Computed values

amorphous In-Ga-Zn-O (In:Ga:Zn = 3:1:1), O atom (neighbours In at 2.08 Å (which has 5 O), In at 2.22 Å (6 O), In at 2.44 Å (5 O), In at 2.52 Å (5 O); 3.9 Å from the defect) at an O vacancy holding two H (charge 0; as two H on metals; the missing O was bonded to 3 In and 1 Zn; nearest metals In at 2.1 Å, In at 2.1 Å, Zn at 2.3 Å, In at 2.5 Å and Zn at 2.9 Å) by DFT (r2SCAN) (remark: such values missed their lab check; a learned potential made the glass) → C_Q(¹⁷O) -3.44 MHz, asymmetry parameter η of the electric field gradient tensor 0.51
amorphous gallium zinc oxide with an atomic Ga:Zn ratio of 2:1, O atom (bonded to 2 Ga and 1 Zn; 2.84 Å from the defect) at interstitial H (charge +1; as a hydroxyl; nearest metals Ga at 2.4 Å, Zn at 2.5 Å, Ga at 2.5 Å, Ga at 2.6 Å and Zn at 3.3 Å) by HSE06 on r²SCAN geometries (remark: such values missed their lab check; a learned potential made the glass; the sign means little, as η is near 1) → C_Q(¹⁷O) -4.48 MHz
amorphous indium zinc oxide with an atomic In:Zn ratio of 5:1, O atom (bonded to 3 In at 2.12 to 2.19 Å), quenched sample no. 3, free of defects by DFT (r2SCAN) (remark: such values missed their lab check; a learned potential made the glass) → C_Q(¹⁷O) 5.23 MHz, asymmetry parameter η of the electric field gradient tensor 0.47
amorphous gallium zinc oxide with an atomic Ga:Zn ratio of 1:1, O atom (bonded to 2 Ga and 1 Zn at 1.81 to 1.95 Å) (the lower in coupling of 2 such), quenched sample no. 4, free of defects by HSE06 on r²SCAN geometries (remark: such values missed their lab check; a learned potential made the glass; the sign means little, as η is near 1) → C_Q(¹⁷O) -4.59 MHz